Computed values

With r2SCAN meta-GGA, we obtain for a Zn atom (bonded to 5 O; 2.22 Å from the defect) at an O vacancy holding one H (charge +1; as H on metal; the missing O was bonded to 3 Ga and 1 Zn; nearest metals Ga at 2.1 Å, Zn at 2.2 Å, Ga at 2.4 Å, Ga at 2.5 Å and Ga at 3.1 Å) in InGaZnO4 (amorphous, low density, 5.53 g/cm³) (remark: such values missed their lab check; a learned potential made the glass; the structure isn't a minimum in HSE06) a nuclear quadrupole coupling constant C_Q of ⁶⁷Zn of 24.3 MHz and a quadrupole asymmetry parameter η of 0.81.